rhombohedral MgTi₃Ru₄ intermetallic (R-3m, no. 166) | SCAN+rVV10 | density of states within about 0.2 eV of the Fermi energy 0.670 states/eV per atom
PdO2F (C2221), -3% biaxial strain in the (010) plane | r²SCAN+SOC | density of states within about 0.2 eV of the Fermi energy 0.455 states/eV per atom | strain energy per atom 11.17 meV atom⁻¹ | average in-plane stress (tensile positive) -5.496 GPa
orthorhombic tantalum tungsten nitride Ta₂W₃N₅ (Amm2, no. 38) | v2-sregTM | density of states within about 0.2 eV of the Fermi energy 0.387 states/eV per atom
orthorhombic Nb₃W intermetallic (Immm, no. 71) | MN15-L | density of states within about 0.2 eV of the Fermi energy 0.999 states/eV per atom | Fermi-surface average of vF 4.937 10⁵ m/s
orthorhombic ruthenium cobalt nickel silicide RuCoNiSi₆ (Imm2, no. 44), pressurized to 3 GPa | GGA-PBEsol | density of states within about 0.2 eV of the Fermi energy 0.330 states/eV per atom
tetragonal MgZrAu intermetallic (P4/nmm, no. 129) | TPSS | density of states within about 0.2 eV of the Fermi energy 0.357 states/eV per atom
NiAs-type niobium(II) sulfide, +1.5% strain applied along the [1-100] axis | HSE12 | density of states within about 0.2 eV of the Fermi energy 0.475 states/eV per atom | Fermi-surface average of vF 7.458 10⁵ m/s | strain energy per atom 2.070 meV atom⁻¹ | applied uniaxial stress (σ > 0 for tension) 2.997 GPa
orthorhombic yttrium titanium germanide YTi₂Ge₄ (Immm, no. 71) | DFT-LDA | density of states within about 0.2 eV of the Fermi energy 0.559 states/eV per atom
hexagonal scandium monotelluride (P6₃/mmc, no. 194), -0.75% biaxial strain parallel to (10-10) | rSCAN | density of states within about 0.2 eV of the Fermi energy 0.577 states/eV per atom
trigonal Nb₂Co₄Al₃ intermetallic (P-3m1, no. 164) | GGA-PBEsol | density of states within about 0.2 eV of the Fermi energy 0.660 states/eV per atom | DOS spin polarization near EF 28.45 % | G_Hill 51.92 GPa | modulus of elasticity (Hill average) 142.4 GPa | elastic stiffness constant C11 312.4 GPa | elastic stiffness constant C12 137.6 GPa
rock-salt TaC (Fm-3m), +0.8% biaxial strain in the (001) plane | WC | density of states within about 0.2 eV of the Fermi energy 0.316 states/eV per atom | Fermi-surface average of vF 9.506 10⁵ m/s
orthorhombic calcium europium iron silicide CaEuFe₄Si₄ (Cmmm, no. 65) | SCAN+rVV10 (remark: doubtful: the average over energy may be far from the value at the Fermi level itself, and can even change the other way) | density of states within about 0.2 eV of the Fermi energy 0.933 states/eV per atom
ZnAu2Ga (P63/mmc) | MN12-L | density of states within about 0.2 eV of the Fermi energy 0.194 states/eV per atom
hexagonal TaCu₅ intermetallic (P-62m, no. 189) | GGA-PBEsol | density of states within about 0.2 eV of the Fermi energy 0.437 states/eV per atom
rhombohedral Pt₂AgSn₄ intermetallic (R-3m, no. 166) | OFR2 | density of states within about 0.2 eV of the Fermi energy 0.335 states/eV per atom
hexagonal hafnium vanadium silicide HfVSi (P-62m, no. 189) | r²SCAN+rVV10 | density of states within about 0.2 eV of the Fermi energy 0.920 states/eV per atom | DOS spin polarization near EF 37.64 % | max. atomic spin moment ms 1.217 μ_B
tetragonal indium aluminum antimonide In₂AlSb₃ (I4/mmm, no. 139), -1.5% strain applied along the [110] axis | GGA-PBEsol | density of states within about 0.2 eV of the Fermi energy 0.558 states/eV per atom | strain energy per atom 2.363 meV atom⁻¹ | applied uniaxial stress (σ > 0 for tension) -1.955 GPa
trigonal NbWSi₃C₅ (P3m1, no. 156) | r²SCAN | density of states within about 0.2 eV of the Fermi energy 0.282 states/eV per atom
tetragonal Sc₄CoAg₃ intermetallic (P4/mmm, no. 123) | GGA-PBEsol | density of states within about 0.2 eV of the Fermi energy 0.864 states/eV per atom | DOS spin polarization near EF -3.19 % | max. atomic spin moment ms 0.657 μ_B | E_MCA (positive: easy axis, negative: easy plane) 0.000 meV atom⁻¹ | magneto-crystalline anisotropy energy (MAE) per volume (positive values favour an easy axis) -0.002 MJ/m³ | μ_orb of the most magnetic element 0.040 μ_B
L12 Pt₃Ga (Pm-3m, no. 221), +4.5% [110]/[001] shear strain | DFT-LDA | density of states within about 0.2 eV of the Fermi energy 0.644 states/eV per atom | Fermi-surface average of vF 3.505 10⁵ m/s | strain energy per atom 10.78 meV atom⁻¹ | τ_shear 5.256 GPa
monoclinic PdPt₄ intermetallic (C2/m, no. 12), pressurized to 8 GPa | LDA (VWN) | density of states within about 0.2 eV of the Fermi energy 1.811 states/eV per atom
hexagonal LuNiPb intermetallic (P6₃mc, no. 186), pressurized to 4 GPa | TM | density of states within about 0.2 eV of the Fermi energy 0.697 states/eV per atom
Nb3TaMo4 (P4/mmm) | r²SCAN+SOC | density of states within about 0.2 eV of the Fermi energy 0.621 states/eV per atom
trigonal Ti₃Co₂Cu intermetallic (P-3m1, no. 164) | WC | density of states within about 0.2 eV of the Fermi energy 1.042 states/eV per atom | DOS spin polarization near EF 24.89 % | max. atomic spin moment ms 0.638 μ_B
ScAg5 (C2/m), +2% biaxial strain in the (010) plane | SG4 | density of states within about 0.2 eV of the Fermi energy 0.485 states/eV per atom
Sr2Cu3O5 (Cmmm), +2% biaxial strain in the (010) plane | r²SCAN+SOC | density of states within about 0.2 eV of the Fermi energy 0.317 states/eV per atom | strain energy per atom 5.276 meV atom⁻¹ | average in-plane stress (tensile positive) 3.160 GPa
FePt3Cu2 (P4/mmm) | DFT-LDA | density of states within about 0.2 eV of the Fermi energy 0.692 states/eV per atom | DOS spin polarization near EF -54.35 % | max. atomic spin moment ms 3.058 μ_B
tetragonal yttrium scandium aluminum carbide YSc₂AlC (P4/mmm, no. 123) | GGA-PBEsol | density of states within about 0.2 eV of the Fermi energy 0.299 states/eV per atom | G_Hill 77.35 GPa | modulus of elasticity (Hill average) 183.6 GPa | elastic stiffness constant C11 204.3 GPa | elastic stiffness constant C12 57.20 GPa | elastic stiffness constant C13 33.51 GPa
La2CoAg (P21/m), -0.75% uniaxial strain along [010] | GGA-PBEsol | density of states within about 0.2 eV of the Fermi energy 0.759 states/eV per atom
TaMoMn (Imma) | GGA-PBEsol | density of states within about 0.2 eV of the Fermi energy 1.127 states/eV per atom | DOS spin polarization near EF 10.49 % | max. atomic spin moment ms 1.154 μ_B
orthorhombic TiNi₅ intermetallic (Cmmm, no. 65), +1.5% biaxial strain parallel to (001) | r²SCAN | density of states within about 0.2 eV of the Fermi energy 1.051 states/eV per atom | strain energy per atom 3.642 meV atom⁻¹ | average in-plane stress (tensile positive) 3.436 GPa
cubic TiAl₇ intermetallic (Fm-3m, no. 225), +1% biaxial strain parallel to (001) | r²SCAN | density of states within about 0.2 eV of the Fermi energy 0.606 states/eV per atom | strain energy per atom 1.472 meV atom⁻¹ | average in-plane stress (tensile positive) 1.474 GPa